DFT results

We ran PBE0-D3(BJ) on gaseous V(NEt2)4 and found that its central-atom-to-ligand V-N distance is 1.863 Å, its intrinsic atomic orbital partial charge on the central vanadium is 1.28 e and its Bader charge of the central V atom is 1.95 e.
When gaseous V(NEtMe)2⁺ (triplet, cation of: bis(ethylmethylamido)vanadium) is calculated with ωB97X-D3(BJ), the centre-to-ligand V–N distance is 1.818 Å and the bond angle ∠(N–V–N) is 115 deg.
We ran PBE0-D3(BJ) on gaseous V(NtBu)(OEt)3 and found that its central-atom-to-ligand V-N distance is 1.614 Å, its central-atom-to-ligand V-O distance is 1.767 Å, its intrinsic atomic orbital partial charge on the central vanadium is 1.38 e and its Bader charge of the central V atom is 2.19 e.
We ran ωB97X-D3(BJ) on gaseous V(NH2)⁻ (quartet, anion of: amidovanadium) and found that its vanadium–nitrogen distance is 1.931 Å.
We ran PBE0-D3(BJ) on gaseous V(NtBu)Et3 and found that its central-atom-to-ligand V-N distance is 1.607 Å, its central-atom-to-ligand V-C distance is 2.011 Å, its intrinsic atomic orbital partial charge on the central vanadium is 1.19 e and its Bader charge of the central V atom is 1.82 e.
When gaseous V(NHMe)4 is calculated with PBE0-D3(BJ), the central-atom-to-ligand V-N distance is 1.850 Å, the intrinsic atomic orbital partial charge on the central vanadium is 1.33 e and the Bader charge of the central V atom is 1.98 e.